{"compound": "CaLaO2(O2)", "space_group": "Cm, No. 8", "method": "r²SCAN", "gap slope with pressure [meV/GPa]": -59.4, "theoretical gap slope with log volume [eV]": 3.57, "theoretical least direct gap slope with log volume [eV]": 4.56, "log moment slope with log volume": 0.06, "hydrostatic bulk modulus [GPa]": 60.2}
{"compound": "FeCr2IrO8", "space_group": "Cmmm", "method": "HSE06", "theoretical gap of one spin [eV]": 2.93}
{"compound": "AmVSi2O7", "space_group": "C2, No. 5", "method": "r2SCAN+U shifted to the HSE06 gap", "refractive index at 589 nm (along c)": 1.83, "refractive index at 589 nm (along b)": 1.91, "refractive index at 589 nm (perpendicular to the bc plane)": 1.94}
{"compound": "Cs2SeBr6", "space_group": "Fm-3m", "method": "r2SCAN+rVV10", "electrons per atom (filled shells, Cs 5p)": 6.0, "band centre from the valence band top (filled shells, Cs 5p) [eV]": -6.37, "electrons per atom (filled shells, Se 4p)": 3.2, "electrons per atom (filled shells, Br 4p)": 5.4, "band centre from the valence band top (filled shells, Br 4p) [eV]": -1.16}